First-principles data

We ran r2SCAN on N substituting for O (2-fold site) in CsFeS2O8 (P-3) (4.17% N) (remark: not the ground state) and found that its computed maximum bandgap in the neighbourhood of the Fermi energy is 1.191 eV. We ran PBEsol0 on aluminum at the gallium position (AlGa) (site 2 of 5) in Ga5As4Sb (#8) (1 in 15) and found that its computed maximum bandgap in the neighbourhood of the Fermi energy is 1.119 eV and its computed ε(lowest unoccupied) − ε(highest occupied) is 1.119 eV. When a neutral interstitial hydrogen atom (H_i) in BeCdHg6Se8 (#111) (32-atom cell) is calculated with HSE06, the computed maximum bandgap in the neighbourhood of the Fermi energy is 0.516 eV and the computed ε(lowest unoccupied) − ε(highest occupied) is 0.000 eV. When gallium at the silicon position (GaSi) in Ge5Si (#10) (1 in 8) is calculated with HSE06, the computed maximum bandgap in the neighbourhood of the Fermi energy is 0.707 eV and the computed ε(lowest unoccupied) − ε(highest occupied) is 0.000 eV.